Calculated properties

According to PET-OMAD-S (machine-learned potential), CaAu4Hg2 [No. 139] has an elastic constant C44 of 6.93 GPa, a Poisson's ratio (Hill average) of 0.419, a longitudinal speed of sound in a polycrystal of 2.852 km/s, a transverse speed of sound in a polycrystal of 1.064 km/s and an elastic Debye temperature of 132.3 K.

At the SevenNet-l3i5 (machine-learned potential) level, Ru2CuAl6 [No. 12] (+2.4% [100] uniaxial strain) (remark: doubtful: it relaxed to a cell whose proportions differ from the given one's by over 8%) shows a volume of 14.1 Å³/atom.

According to hybrid DFT (HSE06), Ti3Au [Pm-3n] (on the lattice of Zr3Au) has a density of states within about 0.2 eV of the Fermi level of 0.790 states/eV per atom.

At the RPA@r2SCAN level, CaNbNO2 [I4/mcm] shows an energy of formation of -2.37 eV/atom.

According to optB86b-vdW, Fe2CoMn3 [No. 10] (ε_biax = -1% in the (010) plane) has a net moment of 0.00 μB/atom.

According to DFT-PBEsol, MgTa2O6 [P42/mnm] (-3% biaxial strain in the (001) plane) has a hole mass (harmonic mean over directions) of 1.765 m_e, an energy relative to the unstrained cell of 22.56 meV/atom and a mean in-plane stress, positive in tension of -10.87 GPa.

According to PET-OMat-S (machine-learned potential), NiCu4Al5 [No. 156] has a shear modulus (Hill average) of 27.45 GPa, a Young's modulus (Hill average) of 76.07 GPa, an elastic constant C11 of 159.5 GPa, an elastic constant C12 of 87.93 GPa, an elastic constant C13 of 82.87 GPa and an elastic constant C33 of 171.2 GPa.

According to SevenNet-l3i5 (machine-learned potential), Hf2ZrSnTe6S2 [No. 10] (remark: doubtful: it includes the strain energy of another functional's geometry) has an energy of formation of -0.82 eV/atom.

At the DFT-PBEsol level, AlB4P5 [R3m] shows a density of states within about 0.2 eV of the Fermi level of 0.126 states/eV per atom.

According to hybrid DFT (HSE06), PbMnZnF6 [No. 149] has a density of 5.340 g/cm³, a mean distance to the nearest neighbour of 2.109 Å, a lattice constant a of 5.503 Å, a lattice constant c of 5.235 Å and a mean distance from the Pb site to its 6 nearest neighbours of 2.492 Å.

According to r2SCAN+D4, C8H24In2N2 [No. 14] has a volume of 9.7 Å³/atom.

At the DFT-PBEsol level, rock-salt yttrium antimonide shows a density of states within about 0.2 eV of the Fermi level of 0.149 states/eV per atom, a shear modulus (Hill average) of 37.70 GPa, a Young's modulus (Hill average) of 94.88 GPa, an elastic constant C11 of 162.6 GPa, an elastic constant C12 of 16.90 GPa and an elastic constant C44 of 23.46 GPa.